First-principles data

compound; case; theory; remark; isotropic ¹¹⁵In HFCC [MHz]; smallest-magnitude principal value of the ¹¹⁵In hyperfine tensor [MHz]; A_mid(¹¹⁵In) (hyperfine principal value of intermediate magnitude) [MHz]; largest-magnitude eigenvalue of the In-115 hyperfine matrix [MHz]
amorphous InGaZnO4 cooled from the melt at 270 K/ps; "In atom (neighbours O at 2.06, 2.07, 2.09 and 2.09 Å; nearest metal In at 3.40 Å; 3.56 Å from the defect) at an O vacancy holding one H (charge 0; as H on metal; the missing O was bonded to 2 In, 1 Ga and 1 Zn; nearest metals In at 2.1 Å, Zn at 2.2 Å, In at 2.3 Å, Ga at 3.2 Å and Ga at 3.4 Å)"; HSE06 on r²SCAN geometries; "not checked against measurements; a learned potential made the glass; it may ionize in a larger cell; this method's Ga and In couplings were 30 to 70% too small in two measured radicals; the isotropic part lacks core polarization; this form is never the stable one in HSE06"; 81.0; 80.0; 80.0; 84.0